First-principles data

Crystal, Symmetry, Case, Functional, Result
zirconium tin sulfide ZrSn2S6, No. 162, "two-dimensional structure, 2-layer", HSE06+D3, avg. NN distance rNN 2.557 angstrom; separation of the outermost nuclei along the surface normal 9.074 angstrom; average layer-to-layer distance 6.172 angstrom
(010)-oriented Sr2ZnNBi surface, No. 11, 4.2 Å thick film, HSE06, avg. NN distance rNN 2.327 angstrom; slab thickness between the outermost nuclei 3.034 angstrom; shortest interatomic contact 1.858 angstrom
BaGa3 intermetallic, -, "(10-11)-oriented film, t ≈ 7 Å, outermost Ga atoms replaced with Ge", PBEsol, avg. NN distance rNN 2.773 angstrom; separation of the outermost nuclei along the surface normal 5.731 angstrom; distance from a substituted site to the nearest host atom in the film 2.621 angstrom
PtPd4Cu4 intermetallic, No. 139, "(001) surface plane, 5.6 Å thick film", r2SCAN, avg. NN distance rNN 2.567 angstrom; slab thickness between the outermost nuclei 3.834 angstrom; shortest interatomic contact 2.521 angstrom
Ru3PtAl4 intermetallic, No. 166, "(11-20) surface plane, 6.3 Å thick film", r2SCAN, avg. NN distance rNN 2.543 angstrom; slab thickness between the outermost nuclei 4.298 angstrom; shortest interatomic contact 2.515 angstrom
SrPdNiGa5 intermetallic, No. 44, "(010) surface plane, 14.2 Å thick film", r2SCAN, avg. NN distance rNN 2.513 angstrom; slab thickness between the outermost nuclei 13.18 angstrom; shortest interatomic contact 2.267 angstrom
zirconium fluoride ZrF4, No. 68, "two-dimensional structure, 2-layer", HSE06+D3, avg. NN distance rNN 2.115 angstrom; separation of the outermost nuclei along the surface normal 7.282 angstrom; average layer-to-layer distance 5.101 angstrom
Pd6CuGa5, P2/m, "(001) surface, 6.1 Å film", r2SCAN, avg. NN distance rNN 2.596 angstrom; slab thickness between the outermost nuclei 4.548 angstrom; shortest interatomic contact 2.570 angstrom